compound  space group  system  method  remark  result
(2×2)-O/Ru(0001) (0.25 ML, hcp hollow)  -  C atom (bonded to 3 H and Si; C-Si 1.86 Å; one of 4 alike) of intact adsorbed SiMe3(NHSiMe3), adsorbed at a surface density of 0.99 × 10¹⁴ per cm²  PBEsol ΔSCF on r2SCAN+rVV10 geometries  not checked against measurements; the hole is probably overscreened in this small cell  core-level C 1s binding-energy shift (relative to C bonded to 3 H and Si in gaseous SiMe3(NHSiMe3), after adding the adsorbate-free surface's work function) -0.25 eV
gallium nitride  -  defect pair of a Mn dopant on a Ga site and a F dopant on a N site, charge +1, spin 5/2, about Cs symmetry, nucleus: Ga with 4 N at 1.91 to 1.97 Å, 3.2 Å from the atom with the most spin, mean of 2 alike  DD-PBE0 on HSE06 geometries  -  quadrupole coupling eQVzz/h of ⁶⁹Ga 9.09 MHz; net spin on the atom (in its Voronoi cell) 0.009 electrons
ordered In0.25Al0.75As  P-43m  Cd dopant on an In site, ordered alloy  r²SCAN  -  distance from the Cd atom to its nearest neighbour, As (charge 0) 2.59 Å; displacement of the Cd atom from the lattice site (charge 0) 0.04 Å; distance from the Cd atom to its nearest neighbour, As (charge -1) 2.61 Å; displacement of the Cd atom from the lattice site (charge -1) 0.00 Å
interstitial H at the interfaces of Si3N4 on both polar surfaces of GaN  -  2.3 Å inside GaN from interface 1, where its (0001) Ga face meets Si3N4, bonds to 1 N in charge state +1 and to 2 Ga in charge state -1  HISS  one site in one model; one charge is only metastable; the same calculation in HSE06 missed its lab check  transition level above valence band of GaN (+1/0) 4.31 eV
amorphous In-Ga oxide (In:Ga = 1:5)  -  Ga atom (bonded to 4 O; 2.89 Å from the defect) at an O vacancy holding one H (charge -1; as H on metal; the missing O was bonded to 1 In and 2 Ga; nearest metals Ga at 1.6 Å, In at 1.7 Å, Ga at 2.2 Å, Ga at 3.3 Å and In at 3.4 Å)  r²SCAN  not checked against measurements; a learned potential made the glass; metals trap two of the electrons, and in HSE06 such forms are almost never as stable as charge +1; includes a lasting rearrangement of the glass; without the cell's charged background, about 0.2 eV higher per unit of positive charge; with the core hole its sign may differ  initial-state Ga 1s binding-energy shift (relative to its element's mean in the defect-free film) 0.14 eV; initial-state Ga 1s binding-energy shift (relative to the same atom without the defect) 0.01 eV
solid Sn(C7H11N2)2 (C7H11N2 has SMILES CN(C)Cc1ccc[n-]1)  -  molecular solid, space group: P21/c, formula units per primitive cell: 4  r2SCAN-D4//rev-vdW-DF2  the same calculation in rev-vdW-DF2 missed its lab check on differences between like compounds  sublimation enthalpy at 298 K 117.4 kJ/mol
fourth transition state in the aqueous cleavage of the Hf-N bond of Hf(OH)3-NHHf(OH)3 (a cluster model of the oxidised surface of a nitride of Hf) by H2O2 (keeping its O-O bond)  -  3 further explicit waters, etchant at 1 mol/L, a path on which the metal first binds the new group; at this point: Hf-N breaks  ωB97M-V/SMD//B3LYP-D4  -  Hf-N Wiberg bond order (bond to the leaving group) 0.06; intrinsic atomic orbital charge on the central Hf 1.73 e; intrinsic atomic orbital charge on the leaving N -0.97 e
monoclinic hafnia  -  defect pair of a missing O atom and a Sr dopant on a Hf site, charge -1, spin 1/2, on the O site with 3 Hf at a mean 2.08 Å, about C1 symmetry, nucleus: O with 3 Hf at 2.06 to 2.13 Å, 2.13 Å from the atom with the most spin  DD-PBE0 on HSE06 geometries  -  isotropic ¹⁷O hyperfine coupling a -8.76 MHz; axial ¹⁷O hyperfine coupling b (A∥ = a + 2b) -2.46 MHz; quadrupole coupling eQVzz/h of ¹⁷O 0.81 MHz; net spin on the atom (in its Voronoi cell) 0.038 electrons
In-Zn-O in the amorphous phase (In:Zn at. ratio 1:2)  -  Zn atom (bonded to 4 O at 1.92 to 2.09 Å), quenched structure 6, no defects  LAK on r2SCAN geometries  such values missed their lab check; a learned potential made the glass  quadrupole coupling C_Q of ⁶⁷Zn -24.2 MHz
platinum dialuminide  Fm-3m  unsupported 0.79-nm-thick nanosheet with (100) faces, made, 5 atomic layers thick, Al-terminated top and bottom, current in the [011] direction at 300 K  PBEsol + non-self-consistent spin-orbit coupling on rescaled r2SCAN geometries  not checked against measurements  ballistic conductance per width (Fermi level shifted by -0.2 eV) 6.13 G₀/nm; ballistic conductance per width (Fermi level shifted by -0.1 eV) 6.17 G₀/nm; ballistic conductance per width (Fermi level shifted by +0.1 eV) 6.31 G₀/nm; ballistic conductance per width (Fermi level shifted by +0.2 eV) 6.13 G₀/nm
hydroxylated monoclinic ZrO2(001) surface (7.5 bridging OH/nm²)  -  C atom (in C7H12HfNO; bonded to H, 2 C and Hf; one of 5 alike) of the adsorbed product of the step O-Hf(C5H5)(NMe2)2* + H2O → O-Hf(C5H5)(NMe2)(OH)* + HNMe2 (earlier: HfCp(NMe2)3 binds at O-H and loses NMe2 as HNMe2), adsorbed at a surface density of 0.93 × 10¹⁴ per cm²  r2SCAN ΔSCF on r2SCAN+rVV10 geometries  not checked against measurements; the product may have lower forms  core-level C 1s binding-energy shift (relative to C bonded to H, 2 C and Hf in gaseous HfCp(NMe2)3) -0.28 eV; initial-state part of the C 1s shift (relative to C bonded to H, 2 C and Hf in gaseous HfCp(NMe2)3) 0.60 eV; final-state (screening) part of the C 1s shift (relative to C bonded to H, 2 C and Hf in gaseous HfCp(NMe2)3) -0.88 eV
F⁻-induced Sn–O bond scission in the SnO model cluster Sn(OH)-OSnOH in water  -  3 additional explicit water molecules, 1 M etchant, pathway in which the metal first binds the incoming group  ωB97M-V/C-PCM//B3LYP-D4  this method missed its lab check; the metal has fewer neighbors than in many solids, so may react far more easily than its film; the metal may hold too few waters; ωB97M-V's barriers on metals are below measured ones; forms with a further bridge, which can be much lower, were left out  Gibbs energy barrier at 25 °C (largest rise from the reactants or any minimum reached first) 21.8 kJ/mol; log10 of the Eyring rate per bond in s⁻¹ (25 °C, 1 mol/L of etchant) 9.0
zircon-type hafnium silicate  -  defect pair of a missing O atom and a B dopant on a Si site, in the q = +1 charge state  r²SCAN  such values missed their lab check  initial-state O 1s binding-energy shift from the perfect crystal (mean over 2 atoms 3.9 Å from the defect's centre, the 2nd highest in value of 3 sorts there) 0.32 eV; initial-state O 1s binding-energy shift from the perfect crystal (one atom 3.9 Å from the defect's centre, the highest in value of 3 sorts there) 0.65 eV; initial-state O 1s binding-energy shift from the perfect crystal (one atom 4.0 Å from the defect's centre) 0.35 eV; initial-state Si 2p binding-energy shift from the perfect crystal (one atom 4.9 Å from the defect's centre) 0.57 eV; initial-state O 1s binding-energy shift from the perfect crystal (one atom 5.1 Å from the defect's centre) 0.76 eV
niobium disilicide  P6222  Mn diffusion by exchange with a vacancy, substitutional on the Nb site, paired with V_Nb  optB86b-vdW on r2SCAN geometries  not checked against measurements; an upper bound; a lower path may be missing; activation energies built on it missed their lab check  migration barrier (in all three dimensions) 4.74 eV; top of the highest hop in which the guest moves (above the lowest guest-vacancy pair) 4.15 eV
InAlP2  P-4m2  Rh on In's site  HSE06  -  emission width at 300 K (hole capture at charge -1) 0.25 eV
heavily doped InP (F-43m) with 1.56% substitution of In by Hg ([Hg] = 3.1×10²⁰ cm⁻³)  -  non-SOC calculation, ordered array of charge-neutral dopants, undoped r2SCAN+rVV10 cell parameters  r²SCAN  not checked against measurements  Fermi level below the valence band edge (undoped host with as many holes in rigid bands) 0.112 eV; density of states at the Fermi level (undoped host with as many holes in rigid bands) 4.2e+21 per eV per cm³
vanadium nitride  P-6m2  added Ru atom, V-site kick-out, with the displaced V kept in the cell  r²SCAN  -  Bader charge of Ru 0.53 e; magnetic moment of Ru 0 μB; relaxation volume 21.9 Å³; shortest Ru-N distance 1.95 Å; shortest Ru-V distance 2.13 Å
In-Zn-O in the amorphous phase (In:Zn at. ratio 1:5)  -  O atom (bonded to 1 In and 3 Zn; 3.23 Å from the defect) at an O vacancy holding one H (charge +1; as H on metal; the missing O was bonded to 4 Zn; nearest metals Zn at 1.9 Å, Zn at 2.0 Å, Zn at 2.2 Å, Zn at 2.3 Å and Zn at 2.7 Å)  HSE06 on r2SCAN geometries  such values missed their lab check; a learned potential made the glass  quadrupole coupling C_Q of ¹⁷O 2.31 MHz
2H-WSe2  P63/mmc  Cl on Se's site next to N on Se's site, 2H polytype, at the measured lattice, charge 0, C3v symmetry, local vibrational mode: the 3rd highest of 3, mostly of atoms other than the defect's N and Cl, in a phonon gap  RPBE  its lab check passed, but had no case like this  harmonic wavenumber 165 cm-1
a-InGaZnO4 cooled at a rate of 3 × 10¹² K/s  -  O atom (bonded to 2 In and 2 Zn; 2.64 Å from the defect) at an O vacancy holding one H (charge +1; as H on metal; the missing O was bonded to 2 In and 2 Zn; nearest metals Zn at 1.9 Å, In at 2.0 Å, Zn at 2.3 Å, In at 2.4 Å and Ga at 3.4 Å)  LAK on r2SCAN geometries  such values missed their lab check; a learned potential made the glass; the sign means little, as η is near 1  quadrupole coupling C_Q of ¹⁷O 1.76 MHz
missing oxygen atom near the interface of o-Hf0.5Zr0.5O2(100) on a-Al2O3  -  2.3 Å into the amorphous Al2O3 from interface 1, total charge 0, reaction: the O vacancy + H2 → 2 H on its cations  RPBE  one path at one site in one model; not checked against measurements  forward barrier 0.85 eV; reverse barrier 1.93 eV; reaction energy (final less initial state) -1.08 eV
thermal ALD of Ni2Al3 on Al-terminated Ni2Al3(10-11) from Ni(Me-amd)2, then Al(CH3CH(CH2)CH3)3  -  doses: 10 Pa for 2 s then 100 Pa for 10 s, with 5 s purges, Me-amd: N,N'-dimethylacetamidinate  a mean-field microkinetic model on optB88-vdW//rev-vdW-DF2 (worse than guessing on published processes)  this model missed its lab check; growth from the precursor alone may be false; the precursor already loosens a ligand as it lands; the model has no sink for the precursor's carbon, so any that stays limits growth; saturation is unsure, as dense layers rebuild the surface; growth, with solid C favoured; the co-reactant alone keeps depositing its own metal; not yet steady  net Al growth per cycle (400 °C) 2.2 atoms/nm²; net Ni growth per cycle (400 °C) 1.5 atoms/nm²
adsorbate-free Cu (100) facet  -  C atom (in C5MoO5; bonded to O and Mo, and to Cu of the surface; one of 4 alike) of reacted Mo(CO)6 (split into C5MoO5 (on Cu) and CO (on Cu)), adsorbed at a surface density of 0.99 × 10¹⁴ per cm²  PBEsol ΔSCF on r2SCAN+rVV10 geometries  not checked against measurements; other products may be lower  core-level C 1s binding-energy shift (relative to C bonded to O and Mo in gaseous hexacarbonylmolybdenum, after adding the adsorbate-free surface's work function) -2.69 eV
the gas-phase dissociative electron attachment e⁻ + MgCp(OtBu) → MgCp + OtBu⁻  -  -  ωB97M-V//ωB97X-D3(BJ)  not checked against measurements  thermochemical threshold energy at 0 K 2.44 eV
V-doped Ge (Fd-3m, 3.4×10²⁰ cm⁻³, 0.781 at.% substitutional V)  -  neutral dopants in a periodic supercell, undoped r2SCAN lattice parameters, without SOC, CBM taken at L  r²SCAN  not checked against measurements  Fermi level below the valence band edge (undoped host with as many holes in jellium) 0.214 eV
the aqueous cleavage of the Si-Si bond of SiF3-SiH3 (a cluster model of silicon) by HF with H3O⁺  -  3 further explicit waters, etchant at 1 mol/L, its parts already together, associative path  ωB97M-V/SMD//B3LYP-D4  this method missed its lab check  gas-phase electronic part of the Gibbs energy barrier at 25 °C 204.5 kJ/mol; continuum solvation part of the Gibbs energy barrier at 25 °C -135.3 kJ/mol; zero-point part of the Gibbs energy barrier at 25 °C 12.4 kJ/mol; thermal enthalpy part of the Gibbs energy barrier at 25 °C 0.0 kJ/mol; entropic (-TΔS) part of the Gibbs energy barrier at 25 °C 54.0 kJ/mol
reaction Zr(N(CH3)2)3Cp(g) + 9/2 SiH2Cl2(g) → ZrSi2(s) + 3 CH3NCH2(g) + 5/2 SiCl2(g) + 5/2 C2H4(g) + 3/2 H2(g) + 4 HCl(g)  -  -  optB88-vdW//rev-vdW-DF2  this method missed its lab check, putting depositions too far uphill  electronic reaction energy 10.77 eV; reaction free energy with each gas at 1 bar (200 °C) 4.76 eV; reaction free energy with each gas at 1 bar (300 °C) 3.60 eV; reaction free energy with each gas at 1 bar (400 °C) 2.45 eV
net deposition reaction 5Mo(CO)6(g) + 3SiH3CH3(g) = Mo5Si3(s) + 30CO(g) + 3H2(g) + 3CH4(g)  -  -  optB88-vdW//rev-vdW-DF2  this method missed its lab check, putting depositions too far uphill  electronic reaction energy 21.59 eV; reaction free energy with each gas at 1 bar (200 °C) 1.56 eV; reaction free energy with each gas at 1 bar (300 °C) -2.28 eV; reaction free energy with each gas at 1 bar (400 °C) -6.07 eV
low-k organosilicate glass (SiCOH) with a 1:3 CH3:Si ratio (Si30C10O55H30 supercell)  -  reaction Si-O + HBr → Si-Br + H-O of one molecule with one Si-O bond, min. found across such bonds  r2SCAN+rVV10  this method missed its lab check on reaction energies; the glass is a bond-switching model  reaction energy (from the free gas and the empty glass, negative if favourable) -0.34 eV
(101) surface of α-cristobalite SiO2 bearing 2.4 trimethylsiloxy and 2.4 OH groups per square nanometer  -  surface Si atom (bonded to O and 2 C, and to F of the adsorbate; 1.4 Å below the adsorbate-free surface's top heavy atom) beside reacted SF4 (split into CH3F3S (with CH3 from the slab, with no bond to the surface) and F (on Si)), adsorbed at a surface density of 0.61 × 10¹⁴ per cm²  PBEsol ΔSCF on r2SCAN+rVV10 geometries  its lab check passed, but had no case like this; one of several forms of this termination; other products may be lower  core-level Si 2p3/2 binding energy (from the vacuum level of the adsorbate-free surface, calibrated to one measured line) 106.67 eV; core-level Si 2p3/2 binding-energy shift (relative to the substrate's own line) -0.92 eV
V_As near the interface of Al2O3 with cation-terminated In0.5Ga0.5As(001)  -  interface 1, upper (001) surface of In0.5Ga0.5As, cation-terminated, adjoining Al2O3: site 4.9 Å within In0.5Ga0.5As, bonded to 2 Ga + 2 In  TASK  one site in one model; shallow levels aren't counted; includes a wider rearrangement of the stack  stable charge with the Fermi level at the VBM of In0.5Ga0.5As 1 e; stable charge with the Fermi level at the CBM of In0.5Ga0.5As -1 e
ordered Ga0.75Al0.25P  P-43m  C at an interstitial site, ordered alloy  HSE06  a lower state may be missing; this method missed its lab check  transition level above valence band (+1/0) 0.81 eV; transition level below conduction band (+1/0) 1.47 eV; transition level above valence band (0/-1) 1.42 eV; transition level below conduction band (0/-1) 0.87 eV